DFT results

substrate-free HfO₂ film with a thickness of 5 cation layers, cut parallel to the (101) plane of the polar Pca21 crystal, bulk P ∥ c, clean slab / r²SCAN+rVV10 (remark: not checked against measurements; it may have no barrier to the lower form; only metastable; the k-mesh can miss a band edge) / electron affinity (polarization's positive face) 1.61 eV
substrate-free ZrO₂ film with a thickness of 6 cation layers, cut parallel to the (111) plane of the polar Pca21 crystal, spontaneous polarization along c, positive termination takes up 1 OH⁻ and negative termination 1 H⁺, both per 46 Å² / r²SCAN+rVV10 (remark: not checked against measurements; sensitive to the arrangement of H; the k-mesh can miss a band edge) / electron affinity (from the bulk band edge, polarization's positive face) 2.49 eV / electron affinity (from the bulk band edge, polarization's negative face) 2.05 eV
free-standing rutile (P42/mnm) GeO₂(101) slab with 6 cation layers, 2×1 cell, 1 × (O → 2 F) on each face, 46 Å² cell / r²SCAN+rVV10 (remark: not checked against measurements; the k-mesh can miss a band edge) / electron affinity (from the bulk band edge, mean of both faces) 6.81 eV
Pbcn SnO₂ (001) slab model (α-PbO₂ prototype, 3 cation layers, no substrate), Miller indices referred to a 4.7 × 5.7 × 5.2 Å cell, clean surface / one-shot HSE06 on r²SCAN+rVV10 orbitals and geometries (remark: not checked against measurements; the k-mesh can miss a band edge) / electron affinity (from the bulk band edge, mean of both faces) 6.10 eV
a free-standing (010) film of 2 cation layers cut from polar orthorhombic (Pca21) Hf0.5Zr0.5O2, polar axis c, Hf and Zr in alternate planes, bare / one-shot HSE06 on r²SCAN+rVV10 orbitals and geometries (remark: not checked against measurements; it may have no barrier to the lower form; only metastable; the k-mesh can miss a band edge) / electron affinity (mean of both faces) 2.83 eV
unsupported (101) thin film of I41/amd anatase TiO₂ with a thickness of 6 metal-atom layers, 2×1 cell, bare, doped with 1 N for O and 1 F for O per 39 Å² cell, dopants in the outermost cation layer / one-shot HSE06 on r²SCAN+rVV10 orbitals and geometries (remark: not checked against measurements; one-shot gaps come out too wide in this compound; the k-mesh can miss a band edge) / electron affinity (face near the dopants) 4.18 eV / electron affinity (far face) 4.27 eV / calculated band gap (counting any surface states) 3.71 eV
a free-standing (100) film of 6 cation layers cut from θ (C2/m) Al2O3, indexed on a 11.8 × 2.9 × 5.6 Å cell, 2×1 cell, with 1 × (3 O replaced by 2 N) on each face per 33 Å² cell / one-shot HSE06 on r²SCAN+rVV10 orbitals and geometries (remark: not checked against measurements; the k-mesh can miss a band edge) / electron affinity (from the bulk band edge, mean of both faces) 3.02 eV
isolated ZnO(11-20) slab of 10 cation planes built from the P6_3mc wurtzite phase, 1 O per face in a 29 Å² surface unit cell, each replaced with 2 Cl / r²SCAN+rVV10 (remark: not checked against measurements; the k-mesh can miss a band edge) / electron affinity (from the bulk band edge, mean of both faces) 5.34 eV